Calculated properties

Calculations on ordered In₀.₇₅Ga₀.₂₅Se₀.₇₅S₀.₂₅ in P3m1 (biaxially strained by +3% in the (0001) plane) with r2SCAN+rVV10 (remark: without LO-TO splitting) yield a top optical phonon of 265 cm⁻¹.
Calculations on Co2PtNi in Cmmm with GGA-PBEsol yield a volume of 11.8 Å³ per atom.